When the reaction N-H* + SiHCl3 → N-SiHCl2* + HCl on amorphous Si₃N₄ with 4.3 NH₂ and 4.3 NH per 100 Å² of surface (1.16 nm² cell) is calculated with HSE06-D3(BJ)//r2SCAN+rVV10 (remark: not checked against measurements; its edge-sharing tetrahedra may be unusually reactive; one patch of a glass that a learned potential made; the slab has a lower form), the overall reaction energy, separated reactants to separated products is -0.28 eV.
When an O atom (bonded to 2 Ga and 1 Zn; 3.02 Å from the defect) at an O vacancy holding two H (charge +2; as one H on metal and a hydroxyl; the missing O was bonded to 1 In and 3 Zn; nearest metals Zn at 1.9 Å, In at 1.9 Å, Zn at 2.0 Å, Zn at 3.1 Å and Zn at 3.2 Å) in amorphous InGaZnO4 of low density (4.75 g/cm³) is calculated with HSE06 on r2SCAN geometries (remark: such values missed their lab check; a learned potential made the glass), the NQCC C_Q for ¹⁷O is 5.45 MHz.
We ran harmonic transition-state theory on optB88-vdW//rev-vdW-DF2 on the decomposition of surface-bound WOF₃ to surface-bound WF₃ and oxygen adatom on W(110) (remark: the same calculation in rev-vdW-DF2 missed its lab check on barriers; the barrier may be too low, as DFT didn't follow the whole path) and found that its log10(k_1/s⁻¹), forward step, T = 200 °C is 5.4, its log10(k_1/s⁻¹), forward step, T = 300 °C is 6.7, its log10(k_1/s⁻¹), forward step, T = 400 °C is 7.5 and its log₁₀(k_−1/s⁻¹), reverse step, per site with θ = 1 for each reacting adsorbate, T = 300 °C is 3.0.
We ran B2GP-PLYP-D3(BJ)//ωB97X-D3(BJ) on gaseous RhF5 (name: rhodium pentafluoride) (remark: the singlet is spin-contaminated, so the true gap is probably about twice this) and found that its electronic energy of the singlet state with respect to the triplet state is 0.22 eV.
When a (100) slab in vacuum with 6 cation layers cleaved from bulk θ-Al₂O₃ (space group C2/m) (indexed on a 11.8 × 2.9 × 5.6 Å cell, bare) is calculated with one-shot HSE06 on r2SCAN+rVV10 orbitals and geometries (remark: not checked against measurements; the k-mesh can miss a band edge), the ionisation potential averaged over the two faces is 7.97 eV, the E_ea averaged over the two sides is 1.81 eV and the calculated band gap E_g (counting any surface states) is 6.16 eV.
We ran r2SCAN+rVV10 on a free-standing (11-20) film of 5 cation layers cut from hexagonal (P-3m1) La2O3 (indexed on a 3.9 × 3.9 × 6.1 Å cell, bare) (remark: not checked against measurements) and found that its average surface M–O_3c bond length is 2.36 Å, its average Bader charge of 3-fold coordinated surface O is -1.37 e, its average surface M–O_4c bond length is 2.50 Å and its average Bader charge of 4-fold coordinated surface O is -1.40 e.
When COOH adsorbed on Ru(0001) already carrying 9.8 CO adsorbates per square nanometre (1.02 nm² cell) is calculated with rev-vdW-DF2, the nearest-neighbour O_ads–Ru_surf distance is 2.13 Å, the nearest-neighbour C_ads–Ru_surf distance is 2.09 Å, the longest oxygen-carbon bond length in the adsorbate is 1.33 Å and the d(O–H) in the adsorbate is 0.99 Å.
We ran r²SCAN on Sc₅Pd₄Si₆ (space group Immm) (r2SCAN structure, axes a < b < c) and found that its ballistic conductance per unit area across the (001) plane is 0.138 ×10¹⁵ S/m², its ballistic conductance per unit area across the (100) plane is 0.271 ×10¹⁵ S/m², its ballistic conductance per unit area across the (010) plane is 0.193 ×10¹⁵ S/m², its ballistic conductance per unit area across the (110) plane is 0.259 ×10¹⁵ S/m², its ballistic conductance per unit area across the (101) plane is 0.263 ×10¹⁵ S/m² and its ballistic conductance per unit area across the (011) plane is 0.180 ×10¹⁵ S/m².